Simulation summary

* α-cristobalite SiO2(101) with 4.9 single silanols per nm², reaction O-GeI3* + H → O-GeI2* + HI (ligand's removal by a hydrogen atom; following O-H* + GeI4 → O-GeI3* + HI; the grafted Ge is bonded to one O of the surface), 1.63 nm² cell: r²SCAN+rVV10 highest occupied level of the slab (before the step, relative to vacuum) -7.14 eV, lowest unoccupied level of the slab (before the step, relative to vacuum) -4.02 eV, highest occupied level of the slab (after the step, with any gaseous product gone, relative to vacuum) -6.40 eV, lowest unoccupied level of the slab (after the step, with any gaseous product gone, relative to vacuum) -5.23 eV